DFT results

SiH2* → SiH* + H* on Ir(100) by RPBE//rev-vdW-DF2 (remark: not checked against measurements) → ΔE_r (each adsorbed species calculated separately) -1.64 eV
amorphous phase of Ga2O3, reaction Ga-O + HBr → Ga-Br + H-O of one molecule with one Ga-O bond, one bond chosen as representative, 1.84 Å long, coordination 4 O at the attacked Ga and 3 Ga at the leaving O, angles to the bond at that O 114° and 114° by PBE0-D3(BJ) on r2SCAN+rVV10 geometries (remark: the same calculation in r2SCAN+rVV10 missed its lab check on reaction energies; a learned potential made the glass; other bonds change too; the search is unsure in glasses with a metal; the molecule falls apart with no barrier; the attacked bond doesn't fully break; includes a lasting rearrangement of the glass) → reaction energy ΔE referenced to the isolated molecule and the bare glass, negative if favorable 1.24 eV
amorphous Si2N2O with 1.7 NH2, 3.4 OH and 3.4 NH per nm², reaction NH2* + N2H4 → NHNH2* + NH3 (surface group's replacement), 1.18 nm² cell by rev-vdW-DF2//r2SCAN+rVV10 (remark: not checked against measurements; its edge-sharing tetrahedra may be unusually reactive; one patch of a glass that a learned potential made) → net energy change from isolated reactants to isolated products -0.13 eV, ΔE_rxn from separated reactants to products still adsorbed on the surface -0.62 eV, desorption energy E_des of the gaseous product 0.49 eV
CH2(a) → CH(a) + H(a) on the Al-terminated (10-11) face of Ni2Al3 by rev-vdW-DF2 (remark: not checked against measurements) → ΔE_r (each adsorbed species calculated separately) -0.58 eV
reaction Al(N(CH3)3)* → Al* + N(CH3)3* on Al-terminated D023-ZrAl3(110) by r2SCAN+rVV10//rev-vdW-DF2 (remark: this method puts whole depositions too far uphill) → ΔE_r (each adsorbed species calculated separately) -0.28 eV
reaction Cu(dmap)* → Cu* + dmap* on Al/Cu-terminated θ-CuAl2(101), dmap: 1-dimethylamino-2-propoxide by rev-vdW-DF2 (remark: this method puts whole depositions too far uphill) → ΔE_r (each adsorbed species calculated separately) -0.17 eV
reaction Ru(cymene)(chd)* → Ru(cymene)* + chd* on Ru(10-11), chd: 1,3-cyclohexadiene, cymene: p-cymene by RPBE//rev-vdW-DF2 (remark: this method puts whole depositions too far uphill) → ΔE_r (each adsorbed species calculated separately) -3.01 eV
*CH2CHCH → *C2H2 + *CH2 on the Al-terminated (100) facet of NiAl by RPBE//rev-vdW-DF2 (remark: not checked against measurements) → ΔE_r (each adsorbed species calculated separately) -0.39 eV
Ta(110) clean surface, reaction Ru(dmbd)(CO)3 → Ru(dmbd)(CO)2* + CO* (dissociative adsorption; dmbd = 2,3-dimethylbutadiene), 1.23 nm² surface cell by rev-vdW-DF2//r2SCAN+rVV10 (remark: not checked against measurements) → energy of the product at the best site found, relative to the separated reactants -7.49 eV
amorphous SiOCN with 11% H (modelled as Si40O40N18C10H14), reaction Si-O + CH3OH → Si-OCH3 + H-O of one molecule with one Si-O bond, lowest found in a search over such bonds by r2SCAN on r2SCAN+rVV10 geometries (remark: the same calculation in r2SCAN+rVV10 missed its lab check on reaction energies; the glass is a bond-switching model) → reaction energy ΔE referenced to the isolated molecule and the bare glass, negative if favorable -0.54 eV
the reaction TiCpCl3* → Ti(cyclo[CCHCHCHCH])Cl3* + H* on Si/Ti-terminated C54-TiSi2(131) (axes a < b < c) by rev-vdW-DF2 (remark: this method puts whole depositions too far uphill; an adsorbate's ring lies on the surface, and has nearly left its metal; close to its periodic image, so may depend on the cell's size) → ΔE_r (each adsorbed species calculated separately) -0.05 eV
hydroxylated α-Al2O3(0001) with 15.3 bridging OH per nm², reaction O-H* + Y(MeCp)3 → O-Y(MeCp)2* + MeCpH (first ligand exchange), 1.37 nm² supercell by RPBE//r2SCAN+rVV10 (remark: not checked against measurements) → net energy change from isolated reactants to isolated products 0.88 eV, E(separated products) − E(separated reactants) at the best site found 0.29 eV, ΔE_rxn from separated reactants to products still adsorbed on the surface 1.22 eV, desorption energy E_des of the gaseous product -0.35 eV